Calculated properties

According to HSE06, BeGeN2 (Pna2_1) has a magnetization M of 0.00 μB per atom.
At the r2SCAN+D4 level, ZnSeO3 (Pnma) shows a magnetization M of 0.00 μB per atom.
At the r2SCAN+rVV10 level, CaCN2 (R-3m) shows a magnetization M of 0.00 μB per atom.
According to r2SCAN, Hf2TaPt6 (Cmcm) has a magnetization M of 0.00 μB per atom.
According to r2SCAN, KNaTaWO6 (R-3m) has a magnetization M of 0.00 μB per atom.
At the r2SCAN level, NbWSi4N8 (Pmma) shows a magnetization M of 0.00 μB per atom.
According to r2SCANh, KNb3O5F6 (P6_322) has a magnetization M of 0.00 μB per atom.
According to HSE06, Zn2Te7O16 (C2) has a magnetization M of 0.00 μB per atom.
At the r2SCAN level, SrCaPbZr3O9 (Pnma) shows a magnetization M of 0.00 μB per atom.
At the HSE06 level, Be2Ga6Sn3B2O20 (P-1) shows a magnetization M of 0.00 μB per atom.
According to r2SCAN, CaCu9Zn4 (I4/mcm) has a magnetization M of 0.00 μB per atom.
According to r2SCAN, HgCdI4 (P2/m) has a magnetization M of 0.00 μB per atom.
At the r2SCAN level, Mo2SiAs (P-6m2) shows a magnetization M of 0.00 μB per atom.
At the r2SCAN+rVV10 level, BiSb (Imm2) shows a magnetization M of 0.00 μB per atom.
At the r2SCAN level, Ti2Pt9Sn (P-3m1) shows a magnetization M of 0.00 μB per atom.
At the r2SCAN level, AlSnO2(BO3) (Cmc2_1) shows a magnetization M of 0.00 μB per atom.
According to PBEsol, LiCa2Ni3H9 (P-3m1) has a magnetization M of 0.00 μB per atom.
At the r2SCAN level, HfZr2N4 (Fd-3m) shows a magnetization M of 0.00 μB per atom.
According to r2SCAN, TiNbN4 (Cmcm) has a magnetization M of 0.00 μB per atom.
At the r2SCAN level, Li2CaO (P3m1) shows a magnetization M of 0.00 μB per atom.
According to HSE06, Ga2Al2C3 (R-3m) has a magnetization M of 0.00 μB per atom.
According to r2SCAN+rVV10, Be2ClF7 (Ama2) has a magnetization M of 0.00 μB per atom.
According to r2SCAN, AgB3O5 (Pna21) has a magnetization M of 0.00 μB per atom.
At the r2SCAN level, SnTa2O6 (Pc) shows a magnetization M of 0.00 μB per atom.